DFT results

With r²SCAN, we obtain for the (110) facet of Sr<sub>3</sub>(SO<sub>4</sub>)F<sub>4</sub> [Pmma] a specific surface energy of 0.48 J/m2.
Calculations on Na<sub>3</sub>In<sub>2</sub>AlTe<sub>6</sub> [I-42d] with r2SCAN+rVV10 yield a bulk modulus of 22 GPa.
With PBEsol against the same mixture relaxed again, we obtain for Ba<sub>2</sub>La<sub>5</sub>As<sub>4</sub>S<sub>3</sub> [I4/mmm] (compare: mixture) a PBEsol energy relative to the mixture of competing phases of 36 meV per atom.
Calculations on Li<sub>11</sub>Ti<sub>5</sub>O<sub>16</sub> [P-1] with HSE06 yield a calculated min. direct gap of 4.61 eV.
Calculations on NaCa<sub>3</sub>Mn<sub>8</sub>O<sub>16</sub> [Pm] with r2SCAN+U (remark: the magnetic order is undecided) yield a largest atom-resolved magnetic moment of 3.39 Bohr magnetons, a magnetization of 1.21 T, an absolute value of the spin polarization at E<sub>F</sub> of 100 % and an energy of the lowest non-ferromagnetic order relative to the ferromagnetic state of 1 meV per magnetic atom.
With r²SCAN, we obtain for the (0001) facet of BiTe<sub>2</sub> [P-3m1] a work function φ of 5.22 eV.
With r²SCAN, we obtain for CsSc2ThTe2 [P4/mmm] a surface energy γ of the lowest-energy face in its most stable termination of 0.20 J/m2 and a WF of the most easily formed facet in its most stable termination of 2.03 eV.
Calculations on S vacancy in SiTeS [P-1] with the study of a defect in HSE06 (with r2SCAN+rVV10's lattice and size correction) yield an E<sub>A</sub> − E<sub>VBM</sub> of the defect (HSE06) of 2.43 eV and an energy distance from the anion vacancy's deepest charge transition level to the closer band edge with the HSE06 hybrid functional of 0.11 eV.
With r²SCAN, we obtain for Na<sub>2</sub>HfTeO<sub>6</sub> [P-31c] a ΔE<sub>f</sub> of -2.18 eV/atom.
Calculations on Cs<sub>2</sub>GeTeS<sub>2</sub> [C2/m] with r2SCAN+rVV10 yield a rigidity modulus of 7 GPa and a Young's modulus E of 17 GPa.
Calculations on potassium niobium oxide [P2/c] with r²SCAN yield a total magnetic moment per atom of 0.00 μB/atom.
With r2SCAN+rVV10, we obtain for Cs<sub>3</sub>Sc<sub>8</sub>Zr<sub>4</sub>O<sub>8</sub>N<sub>8</sub> [P3] a ΔE<sub>f</sub> of -2.65 eV/atom.